First-principles data

## FePd3 (11-20) (space group #166), film thickness 8.2 Å
r2SCAN+rVV10 results
E_vac − EF: 4.61 eV

## CdZn3Se2Te2 (space group #38), substitutional Bi on the Te site (Bi_Te) (next to 2 Cd and 2 Zn), 1 in every 8 substituted
PBEsol results
substitution energy E_sub: 1.88 eV